Computed values

## (1 0 0)-oriented Ni3B surface (space group Cmcm), 5.4-Å-thick slab
DFT-HSE06 results
remark: doubtful: it includes the strain energy of another functional's geometry
surface energy σ: 2.62 J m⁻²

## Mn3Co2IrSi6 (space group C2/m)
DFT-HSE06 results
near-Fermi-level density of states (DOS, window half-width ≈ 0.4 eV): 0.139 states/eV per atom
G_VRH: 86.45 GPa
Young's modulus (Voigt–Reuss–Hill average): 233.6 GPa
highest Gamma-point phonon wavenumber of the calculated cell: 430.3 cm^-1
alloy formation enthalpy from the P4/mmm parent compounds MnCoSi2 and MnIrSi2: 20.23 meV/atom
Poisson's ratio (Hill): 0.351

## MgNi6In5 (space group C2/m)
r²SCAN+rVV10 results
near-Fermi-level density of states (DOS, window half-width ≈ 0.4 eV): 0.523 states/eV per atom

## ordered GeSe0.5Te0.5 (space group R3m), neutral vacancy on the tellurium sublattice, relative to the pure elements, supercell of 28 atoms
r²SCAN+rVV10 results
defect formation energy: 2.67 eV